LaVS$_{3}$ (lanthanum vanadium sulfide) (space group Pnma)
functional: HSE06
calculated smallest direct gap: 1.02 eV

Fr$_{2}$AgCoF$_{6}$ (francium silver cobalt fluoride) (space group Immm)
functional: HSE06
calculated smallest direct gap: 2.89 eV
calculated band gap in the presence of spin-orbit coupling: 2.82 eV

C10H8ClN3O2 (space group P-1)
functional: HSE06
calculated smallest direct gap: 2.66 eV
calculated band gap in the presence of spin-orbit coupling: 2.60 eV

Sr6Si2O (space group P21/c)
functional: HSE06
calculated smallest direct gap: 0.66 eV
calculated band gap in the presence of spin-orbit coupling: 0.58 eV

Na$_{6}$UO$_{6}$ (sodium uranium oxide) (space group R$\bar{3}$)
functional: HSE06
calculated smallest direct gap: 4.25 eV
calculated band gap in the presence of spin-orbit coupling: 3.90 eV
calculated minimum vertical band gap in the presence of SOC: 3.91 eV

Tl$_{3}$Ce$_{2}$ScS$_{6}$ (thallium cerium scandium sulfide) (space group C2/m)
functional: HSE06
calculated smallest direct gap: 2.44 eV

CsTlUCl$_{6}$ (cesium thallium uranium chloride) (space group P$\bar{3}$1c)
functional: HSE06
calculated smallest direct gap: 3.23 eV

BeSnSb$_{2}$ (beryllium tin antimonide) (space group I$\bar{4}$2d)
functional: HSE06
calculated smallest direct gap: 0.79 eV
calculated band gap in the presence of spin-orbit coupling: 0.33 eV
calculated minimum vertical band gap in the presence of SOC: 0.55 eV

MgNiPuO6 (space group C2/c)
functional: HSE06
calculated smallest direct gap: 2.40 eV

Cs3DyF6 (space group C2/m)
functional: HSE06
remark: 4f levels left out
calculated smallest direct gap: 8.20 eV

Li$_{3}$NdHo$_{2}$Se$_{6}$ (lithium neodymium holmium selenide) (space group C2/m)
functional: r²SCAN
remark: 4f levels left out
calculated smallest direct gap: 2.42 eV

KCa$_{2}$Ta$_{3}$O$_{10}$ (potassium calcium tantalum oxide) (space group P4/mmm)
functional: HSE06
calculated smallest direct gap: 4.08 eV
calculated band gap in the presence of spin-orbit coupling: 3.68 eV
calculated minimum vertical band gap in the presence of SOC: 4.02 eV